With r2SCAN, we obtain for Mn4As6S3 (space group R3m, no. 160) a mean atoms-in-molecules (AIM) charge on Mn of 0.99 e, a mean atoms-in-molecules (AIM) charge on As of -0.25 e and a mean atoms-in-molecules (AIM) charge on S of -0.81 e.

Calculations on PdZrF6 (space group R-3, no. 148) with r2SCAN yield a mean atoms-in-molecules (AIM) charge on Pd of 1.42 e, a mean atoms-in-molecules (AIM) charge on Zr of 2.89 e and a mean atoms-in-molecules (AIM) charge on F of -0.72 e.

With r2SCAN, we obtain for Ce2Pt8P (space group Amm2, no. 38) a mean atoms-in-molecules (AIM) charge on Ce of 1.76 e, a mean atoms-in-molecules (AIM) charge on Pt of -0.47 e and a mean atoms-in-molecules (AIM) charge on P of 0.23 e.

With r2SCAN, we obtain for CsRh2As2 (space group I4/mmm) a mean atoms-in-molecules (AIM) charge on Cs of 0.74 e, a mean atoms-in-molecules (AIM) charge on Rh of -0.19 e and a mean atoms-in-molecules (AIM) charge on As of -0.18 e.

Calculations on Ca6Sb2PS (space group P21/c) with r²SCAN+rVV10 yield a mean atoms-in-molecules (AIM) charge on Ca of 1.39 e, a mean atoms-in-molecules (AIM) charge on Sb of -2.23 e, a mean atoms-in-molecules (AIM) charge on P of -2.20 e and a mean atoms-in-molecules (AIM) charge on S of -1.69 e.

With r2SCAN, we obtain for ScMg2 (space group I41/amd) a mean atoms-in-molecules (AIM) charge on Sc of 0.60 e and a mean atoms-in-molecules (AIM) charge on Mg of -0.30 e.

Calculations on SrRuO3 (space group Cmmm, no. 65) with r2SCAN yield a mean atoms-in-molecules (AIM) charge on Sr of 1.62 e, a mean atoms-in-molecules (AIM) charge on Ru of 1.76 e and a mean atoms-in-molecules (AIM) charge on O of -1.13 e.

With r²SCAN+rVV10, we obtain for baylissite (K2Mg(CO3)2·4H2O) a mean atoms-in-molecules (AIM) charge on K of 0.89 e, a mean atoms-in-molecules (AIM) charge on Mg of 1.77 e, a mean atoms-in-molecules (AIM) charge on H of 0.64 e, a mean atoms-in-molecules (AIM) charge on C of 2.35 e and a mean atoms-in-molecules (AIM) charge on O of -1.33 e.

With r²SCAN+rVV10, we obtain for C2H6GaI3Se (space group P21/c, no. 14) a mean atoms-in-molecules (AIM) charge on Ga of 1.04 e, a mean atoms-in-molecules (AIM) charge on C of -0.25 e, a mean atoms-in-molecules (AIM) charge on H of 0.08 e, a mean atoms-in-molecules (AIM) charge on Se of 0.23 e and a mean atoms-in-molecules (AIM) charge on I of -0.42 e.

Calculations on BaCaAs2 (space group P-62m) with r²SCAN+rVV10 yield a mean atoms-in-molecules (AIM) charge on Ba of 1.29 e, a mean atoms-in-molecules (AIM) charge on Ca of 1.43 e and a mean atoms-in-molecules (AIM) charge on As of -1.36 e.

Calculations on Er3Rh3Ga8 (space group Immm, no. 71) with r2SCAN yield a mean atoms-in-molecules (AIM) charge on Er of 1.61 e, a mean atoms-in-molecules (AIM) charge on Rh of -0.98 e and a mean atoms-in-molecules (AIM) charge on Ga of -0.24 e.

Calculations on Ba5In2As (space group I4/mcm) with r2SCAN yield a mean atoms-in-molecules (AIM) charge on Ba of 1.03 e, a mean atoms-in-molecules (AIM) charge on In of -1.53 e and a mean atoms-in-molecules (AIM) charge on As of -1.99 e.

With r2SCAN, we obtain for GaHf3N2 (space group P63/mmc, no. 194) a mean atoms-in-molecules (AIM) charge on Ga of -1.09 e, a mean atoms-in-molecules (AIM) charge on Hf of 1.69 e and a mean atoms-in-molecules (AIM) charge on N of -1.99 e.

Calculations on MgIn4Sn4 (space group I4/mmm, no. 139) with r2SCAN yield a mean atoms-in-molecules (AIM) charge on Mg of 1.44 e, a mean atoms-in-molecules (AIM) charge on In of 0.04 e and a mean atoms-in-molecules (AIM) charge on Sn of -0.41 e.

Calculations on Cs2ThBr4Cl2 (space group C2/m, no. 12) with r²SCAN+rVV10 yield a mean atoms-in-molecules (AIM) charge on Cs of 0.87 e, a mean atoms-in-molecules (AIM) charge on Th of 2.48 e, a mean atoms-in-molecules (AIM) charge on Br of -0.69 e and a mean atoms-in-molecules (AIM) charge on Cl of -0.72 e.

With r2SCAN, we obtain for Y6Fe2In (space group Immm) a mean atoms-in-molecules (AIM) charge on Y of 1.07 e, a mean atoms-in-molecules (AIM) charge on Fe of -2.00 e and a mean atoms-in-molecules (AIM) charge on In of -2.40 e.

Calculations on RhPd2PtGa2 (space group Pmc21, no. 26) with r2SCAN yield a mean atoms-in-molecules (AIM) charge on Rh of -0.24 e, a mean atoms-in-molecules (AIM) charge on Pd of -0.28 e, a mean atoms-in-molecules (AIM) charge on Pt of -0.71 e and a mean atoms-in-molecules (AIM) charge on Ga of 0.75 e.

With r2SCAN, we obtain for Be2SnSiP4 (space group I-4) a mean atoms-in-molecules (AIM) charge on Be of 1.60 e, a mean atoms-in-molecules (AIM) charge on Sn of 1.03 e, a mean atoms-in-molecules (AIM) charge on Si of 2.07 e and a mean atoms-in-molecules (AIM) charge on P of -1.58 e.

With r2SCAN, we obtain for Sc4Mg5Hf (space group P4/mmm, no. 123) a mean atoms-in-molecules (AIM) charge on Sc of 0.94 e, a mean atoms-in-molecules (AIM) charge on Mg of -0.22 e and a mean atoms-in-molecules (AIM) charge on Hf of -2.68 e.

Calculations on tetragonal Mn3Ge (space group I4/mmm, no. 139) with r2SCAN yield a mean atoms-in-molecules (AIM) charge on Mn of 0.23 e and a mean atoms-in-molecules (AIM) charge on Ge of -0.70 e.

With r²SCAN+rVV10, we obtain for Cs2SeBr2Cl4 (space group I4/mmm) a mean atoms-in-molecules (AIM) charge on Cs of 0.87 e, a mean atoms-in-molecules (AIM) charge on Se of 1.14 e, a mean atoms-in-molecules (AIM) charge on Br of -0.41 e and a mean atoms-in-molecules (AIM) charge on Cl of -0.51 e.

Calculations on CuNiSe4 (space group C2/m, no. 12) with r2SCAN yield a mean atoms-in-molecules (AIM) charge on Cu of 0.48 e, a mean atoms-in-molecules (AIM) charge on Ni of 0.49 e and a mean atoms-in-molecules (AIM) charge on Se of -0.24 e.

Calculations on Ti4Pt3Cu4 (space group Immm, no. 71) with r2SCAN yield a mean atoms-in-molecules (AIM) charge on Ti of 1.40 e, a mean atoms-in-molecules (AIM) charge on Pt of -1.40 e and a mean atoms-in-molecules (AIM) charge on Cu of -0.35 e.

Calculations on Pt2Cu3Zn (space group Cmmm, no. 65) with r2SCAN yield a mean atoms-in-molecules (AIM) charge on Pt of -0.62 e, a mean atoms-in-molecules (AIM) charge on Cu of 0.25 e and a mean atoms-in-molecules (AIM) charge on Zn of 0.51 e.

With r2SCAN, we obtain for La2Ir3PdSn4 (space group P-4m2) a mean atoms-in-molecules (AIM) charge on La of 1.64 e, a mean atoms-in-molecules (AIM) charge on Ir of -1.45 e, a mean atoms-in-molecules (AIM) charge on Pd of -0.65 e and a mean atoms-in-molecules (AIM) charge on Sn of 0.43 e.

With r2SCAN, we obtain for Zr3Co2Si4 (space group C2/m, no. 12) a mean atoms-in-molecules (AIM) charge on Zr of 1.53 e, a mean atoms-in-molecules (AIM) charge on Co of -0.74 e and a mean atoms-in-molecules (AIM) charge on Si of -0.78 e.

Calculations on half-Heusler ZrNiBi with r2SCAN yield a mean atoms-in-molecules (AIM) charge on Zr of 1.44 e, a mean atoms-in-molecules (AIM) charge on Ni of -0.81 e and a mean atoms-in-molecules (AIM) charge on Bi of -0.63 e.

Calculations on La2GeB2O8 (space group Pbcn, no. 60) with r2SCAN yield a mean atoms-in-molecules (AIM) charge on La of 2.25 e, a mean atoms-in-molecules (AIM) charge on Ge of 2.46 e, a mean atoms-in-molecules (AIM) charge on B of 2.42 e and a mean atoms-in-molecules (AIM) charge on O of -1.47 e.

Calculations on SrPtCu (space group Imma, no. 74) with r2SCAN yield a mean atoms-in-molecules (AIM) charge on Sr of 1.30 e, a mean atoms-in-molecules (AIM) charge on Pt of -1.13 e and a mean atoms-in-molecules (AIM) charge on Cu of -0.16 e.

Calculations on Zr5Ge2Te2 (space group Cmce) with r2SCAN yield a mean atoms-in-molecules (AIM) charge on Zr of 1.24 e, a mean atoms-in-molecules (AIM) charge on Ge of -1.68 e and a mean atoms-in-molecules (AIM) charge on Te of -1.41 e.

With r²SCAN+rVV10, we obtain for C12H7F4I2NO (space group P-1, no. 2) a mean atoms-in-molecules (AIM) charge on C of 0.25 e, a mean atoms-in-molecules (AIM) charge on H of 0.09 e, a mean atoms-in-molecules (AIM) charge on O of -0.66 e, a mean atoms-in-molecules (AIM) charge on N of -0.74 e, a mean atoms-in-molecules (AIM) charge on I of 0.26 e and a mean atoms-in-molecules (AIM) charge on F of -0.68 e.

With r²SCAN+U, we obtain for Bi12MnO20 (space group C2, no. 5) a mean atoms-in-molecules (AIM) charge on Bi of 1.89 e, a mean atoms-in-molecules (AIM) charge on Mn of 1.86 e and a mean atoms-in-molecules (AIM) charge on O of -1.23 e.